First-principles data

Task: estimate the r²SCAN result for the Ta_Nb-O_i pair in Nb (space group #229) (5.07 Å pair in a 108-site cell, 1 host atom common to both first shells, O–Nb coordination number 6) (remark: not checked against measurements).
Answer: binding energy (positive if they attract) 0.059 eV

Task: estimate the PBEsol result for the band of the symmetric C-H stretch of CH3 bonded to O (3 modes per cell) at the reacting site after the step O-H* + Si(nPr)(OMe)3 → O-Si(OMe)3* + C3H8 on SiO2(101) (α-cristobalite, 4.9 single silanols/nm²) (1.6 nm² supercell) (remark: the product may have lower forms).
Answer: mean length of the stretching bonds 1.103 Å

Task: estimate the r²SCAN+rVV10 result for the reaction H(surface) + 1/2 Cl2(g) → Cl(surface) + 1/2 H2(g) on Ge(110):H, one H on each top Ge atom, after substituting Cl for 2.2 H per nm² (surface unit cell of 1.36 nm²) (remark: this method missed its lab check on metals).
Answer: mean reaction energy (from zero up to this coverage) -1.69 eV

Q: What does PBEsol give for the band of the Si-Ge stretch of GeH3 bonded to Si (mixed with the motion of the slab's own bonds; one mode per cell) at the reacting site after the step Ge2H6(g) → GeH3* + GeH3* (at the two atoms of one dimer (bare Si and bare Sn)) on otherwise H-terminated Si(001)-2×1 (2.4 nm² supercell) (remark: not checked against measurements; the product may have lower forms; less sure, as it couples to atoms that were held)?
A: The infrared intensity (per cell, field normal to the surface) is 0.0 km/mol.

Task: estimate the PBEsol on r²SCAN geometries result for Ti migration by the interstitial mechanism in Ta5N6 (space group P63/mcm) (remark: not checked against measurements; a lower path may be missing; may be a little too low, as the path may rely on the cell's periodic images).
Answer: migration barrier (within the (001) plane) 4.62 eV, upper bound on the migration barrier (in all three dimensions) 8.20 eV and solution energy at the highest saddle (against bulk Ti) 3.92 eV

Q: What does PBEsol give for Al-substituted polar orthorhombic Hf0.25Zr0.75O2 with Al on 6.25% of cation sites and 1.56% of the O sites vacant to compensate it (no applied stress, one quasirandom Zr23Hf7Al2O63 supercell, lowest-energy route found for polarity inversion of 32 f.u., path unconstrained) (remark: not checked against measurements)?
A: The switching barrier is 27.7 meV per formula unit.

Task: estimate the G0W0@ωB97X-D3(BJ)//ωB97X-D3(BJ) result for gaseous MoCp(CO)2(NO) (name: dicarbonyl(cyclopentadienyl)(nitrosyl)molybdenum) (remark: not checked against measurements).
Answer: binding energy of occupied level 13 (counted from the highest, with levels of like energy grouped) 18.1 eV, binding energy of occupied level 14 (counted from the highest, with levels of like energy grouped) 18.4 eV, binding energy of occupied level 15 (counted from the highest, with levels of like energy grouped) 18.6 eV, binding energy of occupied level 16 (counted from the highest, with levels of like energy grouped) 18.6 eV, binding energy of occupied level 17 (counted from the highest, with levels of like energy grouped) 21.0 eV and binding energy of occupied level 18 (counted from the highest, with levels of like energy grouped) 23.2 eV

Q: What does r²SCAN give for an O atom (bonded to 4 In; to 3 In without the defect; 2.63 Å from the defect) at an O vacancy with one H 2.0 Å away (charge -1; as H on metal; the missing O was bonded to 3 In; the metals nearest to the vacant site are In at 1.7 Å, In at 1.7 Å, In at 2.2 Å, Ga at 3.6 Å and Ga at 3.6 Å) in amorphous multicomponent oxide with In, Ga and Zn cations in a mole ratio of 3:1:2 (remark: such values missed their lab check; a learned potential made the glass; metals trap two of the electrons, and in HSE06 such forms are almost never as stable as charge +1)?
A: The quadrupole coupling C_Q of ¹⁷O is 3.36 MHz and the field-gradient asymmetry η is 0.66.

Task: estimate the r²SCAN result for an O atom (bonded to 2 Ga and 1 Zn; 3.95 Å from the defect) at interstitial H (charge -1; as H on metal; nearest metals Ga at 1.5 Å, Zn at 2.2 Å, Ga at 2.7 Å, Ga at 3.2 Å and Zn at 3.7 Å) in a-Ga-Zn-O (cation ratio Ga:Zn = 2:1) (remark: not checked against measurements; a learned potential made the glass; usually not the lowest form at this charge; without the cell's charged background, about 0.2 eV higher per unit of positive charge; with the core hole its sign may differ).
Answer: initial-state O 1s binding-energy shift (relative to its element's mean in the defect-free film) -0.55 eV and initial-state O 1s binding-energy shift (relative to the same atom without the defect) -0.33 eV

Task: estimate the RPBE//r²SCAN+rVV10 result for the removal of one surface atom as Rh(g) on Rh(111) slab, initially bare, with F surface coverage of 1.3 atoms per square nanometre (surface unit cell of 0.75 nm²) (remark: not checked against measurements; an upper bound; its electronic state is in doubt; r2SCAN+rVV10's magnetism here may be an artefact).
Answer: removal energy (at the easiest site found, with any ligands taken from the surface) 5.71 eV

Q: What does harmonic transition-state theory on rev-vdW-DF2 give for Br atom transfer from adsorbed SiBr2I2 to the Si-terminated Mo5Si3(110) surface, leaving SiBrI2* (remark: this method missed its lab check on barriers; a much lower path may exist; DFT didn't follow the whole path)?
A: The log10 of the forward rate constant in s⁻¹ (200 °C) is -4.9, the log10 of the forward rate constant in s⁻¹ (300 °C) is -1.7, the log10 of the forward rate constant in s⁻¹ (400 °C) is 0.5, the log10 of the backward rate constant in s⁻¹ (300 °C, per site at unit coverages) is -5.6 and the log10 of the reaction probability per collision from the gas (300 °C) is 0.0.

Q: What does HISS give for interstitial hydrogen close to the interface between HfO2 and GaN(0001) (depth 0.1 Å in GaN from interface 2 (N-polar (000-1) GaN/HfO2), q = +1: bonded to 1 N, q = -1: bonded to 2 Hf) (remark: one site in one model; shallow levels aren't counted)?
A: The stable charge with the Fermi level at the VBM of GaN is 1 e and the stable charge with the Fermi level at the CBM of GaN is -1 e.

Q: What does r²SCAN give for an added Ni atom in CoSi2 (space group Fm-3m) (having taken the site of one Co, which it pushed off) (remark: not checked against measurements; a lower pair with a displaced host atom isn't counted)?
A: The formation energy relative to that of Ni's most stable site (extreme Co-rich limit, where a native defect costs no energy) is 0.11 eV, the formation energy relative to that of Ni's most stable site (extreme Si-rich limit, where a native defect costs no energy) is 1.05 eV and the formation energy relative to that of Ni's most stable site (chemical potentials midway between their two extremes) is 0.58 eV.

Q: What does RPBE//r²SCAN+rVV10 give for the ligand transfer F* + AlCl2(CH3) → Cl* + AlFCl(CH3), which hands Cl to a top Sn atom (originally bonded to 5 O and 1 F) on fluorinated rutile SnO2(110) (9.3 F/nm²) (surface unit cell of 1.29 nm²) (remark: r2SCAN+rVV10 missed its lab check on barriers; a lower path may exist; sensitive to the slab's thickness; the product has a lower form)?
A: The overall barrier (largest rise from any state to a later one, desorption included) is 1.72 eV.

Q: What does rev-vdW-DF2 with HSE06 band edges give for an arsenic atom occupying an oxygen lattice site in orthorhombic SrBi2Ta2O9 (space group #36) (Wyckoff site 8b, CN = 1 (Ta), d_avg = 1.89 Å, elemental reservoirs) (remark: an unsure finite-size correction; not checked against measurements)?
A: The formation energy with Fermi level in mid gap is 0.78 eV and the most stable charge with Fermi level in mid gap is 7 e.

Task: estimate the r²SCAN+rVV10 result for acetic acid adsorbed on fluorinated wurtzite ZnO(0001), with 5.6 bridging F per nm² (adsorbed without dissociation, 0.92/nm²) (remark: the slab has an unscreened polarization field; at best metastable, as a reacted form is lower in r2SCAN+rVV10).
Answer: deformation energy of the surface 0.38 eV, deformation energy of the adsorbate 0.25 eV, interaction energy of the deformed adsorbate and surface -2.23 eV and nonlocal dispersion term of the adsorption energy -0.27 eV

Q: What does DD-RSH-CAM give for an iridium atom occupying a beryllium lattice site in wurtzite BeO (space group #186)?
A: The emission width at 300 K (electron capture at charge +1) is 1.04 eV.

Task: estimate the r²SCAN with semicore states result for an O atom (bonded to 3 Ga at 1.85 to 1.87 Å) in amorphous multicomponent oxide with In, Ga and Zn cations in a mole ratio of 1:4:1 (defect-free, melt-quenched sample 3) (remark: such values missed their lab check; a learned potential made the glass).
Answer: quadrupole coupling C_Q of ¹⁷O 5.26 MHz

Q: What does RPBE give for a single Cr adatom at a close-packed step of Ni(100) (remark: the same calculation in r2SCAN+rVV10 missed its lab check on barriers)?
A: The hopping barrier on the upper terrace is 0.432 eV, the hopping barrier along the step's foot is 0.264 eV, the barrier for descending the step by a hop, from its upper edge is 0.715 eV, the Ehrlich-Schwoebel barrier by a hop (descent saddle less terrace saddle) is 0.328 eV, the barrier for descending the step by exchange, from its upper edge is 0.723 eV and the Ehrlich-Schwoebel barrier by exchange (descent saddle less terrace saddle) is 0.336 eV.

Q: What does r²SCAN give for an O atom (bonded to 4 In; 3.75 Å from the defect) at interstitial H (charge -1; as a hydroxyl; nearest metals In at 2.5 Å, In at 2.7 Å, In at 2.8 Å, In at 3.2 Å and In at 3.3 Å) in amorphous multicomponent oxide with In, Ga and Zn cations in a mole ratio of 4:1:1 (remark: not checked against measurements; a learned potential made the glass; metals trap two of the electrons, and in HSE06 such forms are almost never as stable as charge +1; includes a lasting rearrangement of the glass; without the cell's charged background, about 0.2 eV higher per unit of positive charge; with the core hole its sign may differ)?
A: The initial-state O 1s binding-energy shift (relative to its element's mean in the defect-free film) is -0.33 eV and the initial-state O 1s binding-energy shift (relative to the same atom without the defect) is -0.14 eV.

Q: What does RPBE//r²SCAN+rVV10 give for the reaction O-H* + Ta(NMe2)5 → O-Ta(NMe2)4* + HNMe2 (first ligand exchange) on hydroxylated monoclinic ZrO2(-111), with 4.5 bridging OH per nm² (1.33 nm² cell) (remark: not checked against measurements; includes a rearrangement of the surface)?
A: The adsorption energy before reaction (negative if bound) is 0.82 eV.

Task: estimate the r²SCAN+rVV10 result for F2 adsorbed on bare rutile TiO2(110) (coverage 0.87 per nm², intact) (remark: at best metastable, as a reacted form is lower in r2SCAN+rVV10).
Answer: shortest bond from adsorbate F to surface Ti 2.31 Å and largest change in F-F bond length on adsorption 0.050 Å

Task: estimate the harmonic transition-state theory on RPBE//rev-vdW-DF2 result for the reaction CH2CCHNH* → CH2CCHN* + H* on Al/Cu-terminated θ-CuAl2(101) (remark: the surface itself rearranges).
Answer: log10 of the backward rate constant in s⁻¹ (300 °C, per site at unit coverages) 1.8

Q: What does r²SCAN give for an O atom (bonded to 3 In and 1 Zn; 2.85 Å from the defect) at an O vacancy holding two H (charge +2; as one H on metal and a hydroxyl; the missing O was bonded to 2 In and 2 Zn; nearest metals Zn at 2.2 Å, In at 2.2 Å, Zn at 2.3 Å, In at 2.6 Å and In at 2.9 Å) in a-In-Zn-O (cation ratio In:Zn = 2:1) (remark: such values missed their lab check; a learned potential made the glass; includes a lasting rearrangement of the glass)?
A: The quadrupole coupling C_Q of ¹⁷O is -3.84 MHz and the field-gradient asymmetry η is 0.66.